Computed values

Crystal; Symmetry; Theory; Static dielectric constant
Ba6Te5S; C2/m; r²SCAN and r²SCAN+rVV10; 12.1
monoclinic FePO4·H2O; C2/c; r²SCAN+U and HSE06; 9.7
monoclinic BiAsN; Cm; r²SCAN and r²SCAN+rVV10; 10.4
orthorhombic BaMn2O8; Fddd; r²SCAN and HSE06; 11.3
monoclinic Nd3Si2S8Br; C2/c; DFT-r2SCAN; 13.8
tetragonal ordered Rb0.25Na0.75Li3SiO4; I4/m; DFT-r2SCAN; 7.9
InAsO4; Cmcm; DFT-r2SCAN; 9.4
trigonal VSrTeO6; P-31c; r²SCAN and HSE06; 11.9
monoclinic CdNaSbS3; C2/c; DFT-r2SCAN; 14.6
rhombohedral MnBr2; R-3m; r²SCAN+U+rVV10 and HSE06; 7.2
trigonal ordered WTe0.5Se1.5; P3m1; r²SCAN and r²SCAN+rVV10; 12.9
orthorhombic KSi2BO6; P212121; DFT-r2SCAN; 5.7